First-principles data

| compound | space group | experiment | functional | E_f [eV per atom] |
|---|---|---|---|---|
| Mn6OsIr6 | I4mm | - | r2SCAN | -0.39 |
| AuF2 | C2/m | - | HSE06 | -0.85 |
| MoO2 | R3m | MoO2 (P21/c): formation enthalpy -588.9 kJ/mol (298 K) | PBE | -1.90 |
| Np2Pt3Si4 | Amm2, no. 38 | - | r2SCAN | -0.96 |
| Ba2TaRhSe6 | P-3m1, no. 164 | - | r²SCAN+rVV10 | -1.41 |
| BeMoN2 | R3m, no. 160 | - | r2SCAN | -0.91 |
| KH4BO4 | I-4, no. 82 | - | r2SCAN | -1.63 |
| NaNiAsO4 | R-3, no. 148 | - | r²SCAN+rVV10 | -1.58 |
| Ca2BeSi3 | P6/mmm | - | r2SCAN | -0.47 |
| LaLu2BiO6 | Pmn21, no. 31 | - | r2SCAN | -3.15 |
| Si2H6BrCl | Cm, no. 8 | - | r²SCAN+D4 | -0.31 |
| CsAgH2 | I-42d, no. 122 | - | r2SCAN | -0.13 |
| YBeO2F | C2221, no. 20 | - | r2SCAN | -3.51 |
| IrBr2F4 | C2/m, no. 12 | - | r2SCAN | -1.16 |
| KLuS2 | R-3m, no. 166 | - | r2SCAN | -2.14 |
| Cd3SbI3 | Pm, no. 6 | - | r2SCAN | -0.51 |
| Be12C3N4 | R3, no. 146 | - | PBE | -0.57 |
| Na3Cr4O12 | R3 | - | r²SCAN+U | -1.91 |
| cubic elpasolite Cs2LiLaBr6 | - | - | r²SCAN+rVV10 | -2.11 |
| BaSb2O4 | P21, no. 4 | - | r2SCAN | -1.91 |
| RbZnBi | P63/mmc, no. 194 | - | r2SCAN | -0.38 |
| Cs2CoP2 | Cmcm | - | r2SCAN | -0.46 |
| Ra2AcTaO6 | Fm-3m, no. 225 | - | HSE06 | -3.05 |
| CoAlO2(OH)2 | P21/m, no. 11 | - | r²SCAN+rVV10 | -1.90 |